DFT results

Within r²SCAN+rVV10 on rescaled rev-vdW-DF2 geometries, substitutional Sn at a site 3.7 Å below the Rh(100) surface (remark: the same calculation in rev-vdW-DF2 missed its lab check on pure metals) is found to have a substitution energy referenced to solid α-Sn and solid Rh of -0.59 eV.
As in place of one Ru atom 0.7 Å below the Ru(10-10) surface (As relaxes off the site) was studied in rev-vdW-DF2 (remark: this method missed its lab check on pure metals), where its As-on-Ru defect formation energy E_f (chemical potentials: gas-phase AsH3 − 3/2 H2 for As, elemental solid for Ru) equals -2.12 eV and its energy of segregation from the corresponding site 4.6 Å deep to this site (negative if favorable) equals -2.21 eV.